{"formula": "clean ruthenium (0001) surface", "case": "reaction Ru(tmm)(CO)3 → Ru(tmm)(CO)2* + CO* (Ru(tmm)(CO)3 = tricarbonyl(trimethylenemethane)ruthenium) at a full inhibitor layer of phenol (bound by phenol → C6H5O* + ½ H2; 2.5 per nm²), less one molecule per cell,, 1.57 nm² cell, gas at 10 Pa", "xc": "transition-state theory on rev-vdW-DF2//r2SCAN+rVV10", "remark": "not checked against measurements; the product can fall back, so it assumes a further step that takes 1 s; with estimated vibrations", "log₁₀ of the net reaction rate per surface site (s⁻¹) at 150 °C, side reactions ignored": -2.1, "log₁₀ of the net reaction rate per surface site (s⁻¹) at 250 °C, side reactions ignored": -1.7, "log₁₀ of the net reaction rate per surface site (s⁻¹) at 350 °C, side reactions ignored": -1.4}
{"formula": "amorphous Al2O3 surface with an OH density of 7.2 nm⁻²", "case": "reaction [C6H6N]* + WOCl4 → Cl* + [C6H6N]WOCl3 at a full inhibitor layer of aniline (bound by aniline + OH* → C6H6N* + H2O; 4.5 per nm²), less one molecule per cell,, 1.11 nm² cell, gas at 10 Pa", "xc": "transition-state theory on r2SCAN+rVV10", "remark": "not checked against measurements; from a constrained structure, not a true saddle; one patch of a glass that a learned potential made; the slab has a lower form; with estimated vibrations", "log₁₀ of the net reaction rate per surface site (s⁻¹) at 250 °C, side reactions ignored": -3.1, "log₁₀ of the net reaction rate per surface site (s⁻¹) at 400 °C, side reactions ignored": -2.6, "log₁₀ of the net reaction rate per surface site (s⁻¹) at 550 °C, side reactions ignored": -2.2}